| Formula | Symmetry | Theory | Result |
|---|---|---|---|
| MgPt3B | C2 | r2SCAN | DOS at E_F with SOC 0.27 per eV per atom; SOC-corrected cohesive energy 5.23 eV atom⁻¹ |
| Ce2Ni2Sn | Immm | r2SCAN | DOS at E_F with SOC 1.26 per eV per atom |
| TaNb12In3 | Pmmm | r2SCAN | DOS at E_F with SOC 1.07 per eV per atom |
| MgHfPt4Zn2 | P4/mmm | r2SCAN | DOS at E_F with SOC 0.28 per eV per atom; SOC-corrected cohesive energy 4.74 eV atom⁻¹ |
| CaYIrAg | P4mm | r2SCAN | DOS at E_F with SOC 0.57 per eV per atom |
| BiScRuO6 | P-31c | r2SCAN | DOS at E_F with SOC 0.12 per eV per atom |
| Ti6IrAs2 | P-62m | r2SCAN | DOS at E_F with SOC 0.70 per eV per atom |
| La6Mg2CoIr | I4/m | r2SCAN | DOS at E_F with SOC 1.04 per eV per atom; SOC-corrected cohesive energy 3.95 eV atom⁻¹ |